First-principles data

Calculations on the recoil ejection of F from the surface of clean Mo(110) surface after addition of 14.3 F/nm² (one trajectory with 5.598 eV imparted along the outward normal to the topmost atom, F, held to the surface by 2 F-Mo bonds, 0.84 nm² surface cell at 0 K) with r2SCAN molecular dynamics yield a force pulling the F back (at 7.41 fs) of 3.24 eV/Å, a force pulling the F back (at 16.27 fs) of 2.64 eV/Å, a force pulling the F back (at 25.51 fs) of 1.94 eV/Å, a force pulling the F back (at 39.66 fs) of 0.54 eV/Å and a force pulling the F back (at 56.27 fs) of 0.26 eV/Å.